| Crystal | Space group | System | Theory | Remark | Result |
|---|---|---|---|---|---|
| Mg5Se6Te2Zn3 | #1 | P1 atomic arrangement with 58% mixed pairs | PET-MAD-S 1.6+D3(BJ) (machine-learned potential) | - | volume 26.1 Å³ per atom |
| NbTi2Ni2Si3 | Pm | - | PBEsol | - | volume 13.7 Å³ per atom |
| Fe6CuSn4 | R-3m | at 5 GPa | PBEsol | - | magnetic moment 1.10 μB per atom |
| BrClH4MnO2 | #8 | [010] axis strained uniaxially by +1% | PBE | - | lattice constant a 8.333 Å; lattice constant b 8.909 Å; lattice constant c 3.852 Å; density 2.491 g/cm³; mean distance to the nearest neighbour 1.413 Å; shortest distance from O to its first shell of neighbours 0.992 Å |
| Mn6RuPtN2 | P4/mmm | - | MACE-MPA-0 (machine-learned potential) | - | volume 11.2 Å³ per atom |
| palladium | - | - | WC | - | density of states within about 0.2 eV of the Fermi level 2.236 states/eV per atom; mean Fermi velocity 2.781 10⁵ m/s |
| Ru4Ge3Sn | R3 | +0.8% biaxial strain in the (0001) plane | PBEsol | - | lattice constant a 6.930 Å; lattice constant c 8.632 Å; density 10.28 g/cm³; mean distance to the nearest neighbour 2.496 Å; shortest distance from Ge to its first shell of neighbours 2.480 Å; longest distance from Ge to its first shell of neighbours 3.100 Å |
| MoS2Te2W | #187 | - | PBE+D3(BJ) | doubtful: the gap is so narrow that the bands may be crossed or inverted | calculated smallest direct gap 0.354 eV |
| ordered Zr0.75Hf0.25O2 | #115 | +3% (110) biaxial strain | HSE06@PBE | - | calculated band gap 6.05 eV |
| Al3As3Ga2P2 | #160 | - | LDA | - | electron effective mass 0.12 electron masses |
| GeMg4N8Si2Sn | #1 | - | PET-OMAD-S (machine-learned potential) | - | formation energy -0.92 eV per atom |
| AlAsGa3N3 | #156 | - | PBE | - | calculated band gap 0.00 eV |
| ordered Sn0.5Ge0.5Se2 | #10 | -1.5% (100) biaxial strain | PBE+D3(BJ) | - | lattice constant a 6.035 Å; lattice constant b 3.667 Å; lattice constant c 6.370 Å; density 5.976 g/cm³; mean distance to the nearest neighbour 2.604 Å; shortest distance from Ge to its first shell of neighbours 2.588 Å |
| PbSc2Te4 | #166 | - | rVV10 | doubtful | electron effective mass 1.66 electron masses |
| B2 TiZn | Pm-3m | - | CHGNet 0.3.0 (machine-learned potential) | - | volume 15.6 Å³ per atom |
| MoSe4Te4W3 | #25 | - | PBE+D3(BJ) | - | hole mass (harmonic mean over directions) 1.216 m_e |